## Mo2C (Pn-3m)
r²SCAN results
V/N: 15.0 Å³/atom

## SrBiCoTiO6 (P4mm, no. 99)
r²SCAN results
E_f: -2.31 eV/atom

## Sc3BN (R-3m)
isotropic Eliashberg theory in PBEsol results
T_c (isotropic Migdal–Eliashberg): 0.0 K

## Ti3Os3Si2P (P-62m, no. 189)
r2SCAN+rVV10 results
E_f: -0.80 eV/atom

## LiGaGe2N4 (Pmn21, no. 31)
HSE06 results
computed direct gap E_g^dir: 3.63 eV
ρ_calc: 5.28 g/cc
energy above the lowest-energy combination of other phases: 17 meV atom⁻¹

## α-Al2O3, temperature: 300
r²SCAN results
max. principal κ_L (300 K, BTE, r2SCAN): 38.81 W m-1 K-1
r2SCAN-BTE orientationally averaged lattice thermal conductivity at 300 K in the isotopically pure limit: 36.55 W m-1 K-1
4ph scattering rate Γ_4ph normalised by the total rate for heat-carrying modes at 300 K (BTE with r2SCAN force constants): 3.2 %
cutoff MFP giving half of the total lattice thermal conductivity at 300 K by the BTE with the r2SCAN meta-GGA: 51.5 nm
BTE-calculated LTC along the a axis at 300 K using r2SCAN: 35.33 W m-1 K-1
κ_ph(300 K) parallel to b from the Peierls–Boltzmann equation at the r²SCAN level: 35.33 W m-1 K-1
lab value: thermal conductivity 30.3 W/(m K) (sapphire, single crystal, in the basal plane)

## α-SnSe
AMSET without the carriers' screening of phonons (r2SCAN's bands fitted to HSE06's, with spin-orbit coupling) results
AMSET thermopower at n = 10¹⁹ cm⁻³ and T = 600 K: -269 μV/K
intrinsic electron–polar-phonon scattering rate at 600 K: 74.0 per ps

## Li3Se4 (C2/m, no. 12)
r2SCAN+D4 results
computed direct gap E_g^dir: 0.84 eV

## SrCu2Ge2 (I4/mmm)
r2SCAN+rVV10 results
ratio of the second-largest to the largest principal plasma energy: 0.80
α_sol (flat surface): 44 %
visible light transmittance of a film 10 nm thick: 40 %
negative of the ratio of the real to the imaginary part of the permittivity at 633 nm: 0.00
633 nm reflectivity: 34 %
absolute reflectance anisotropy between polarizations at 633 nm: 3 points

## PtSnO3 (R-3, no. 148)
HSE06 results
computed electronic band gap: 1.93 eV

## ZnGe5As2 (P-4m2, no. 115), (102) surface
r²SCAN results
γ_surf: 0.90 J m-2

## fcc Al
r²SCAN results
bulk modulus B: 93 GPa
lab value: bulk modulus 75 GPa (adiabatic)

## InS (P2/m, no. 10), carriers: holes, level: amset-hse06, length: 16, thickness: 5, oxide: 1, gates: 2, supply: 0.7, off: -8
DEVSIM, from AMSET on HSE06's bands results
on-state drain current per unit width of the p-channel device: 694 μA/μm

## TiO2 (C2/m, no. 12)
PBEsol results
G-modulus: 39 GPa
Young's modulus (Y): 100 GPa
lab value: TiO2 (rutile, P42/mnm): shear modulus 112.04 GPa (single crystal, 298 K, Hill average from single-crystal constants, ultrasonic pulse); TiO2 (tetragonal): Young's modulus 280 GPa

## Ru3Ge4Sb3 (Im-3m), (211) surface
r²SCAN results
γ_surf: 0.86 J m-2

## MnCN2 (R-3m), temperature: 300
HSE06 results
four-phonon scattering rate normalized to the total rate for heat-carrying phonons at 300 K (BTE at the HSE06 level): 23.0 %
phonon mean free path at which the normalized cumulative κ_L reaches 0.5 (BTE with HSE06, T = 300 K): 12.1 nm